Simulation summary

In experiments on Sn (A5, I41/amd), the work function is 4.31 eV (photoelectric). Within r2SCAN, the (1 0 1) facet of white tin (Sn) is found to have an electron work function of 4.20 eV.